First-principles data

* Sr3ZnNb2O9 (space group P-3m1, No. 164): r2SCAN m_e* in the ab plane 0.84 m0, conduction-band effective mass along c 1.4 m0
* CaAcCr2O8 (space group I-4m2, No. 119): r2SCAN+U E above hull 45 meV/atom, ρ 4.59 g/cm^3, E_form (SOC) -2.595 eV atom⁻¹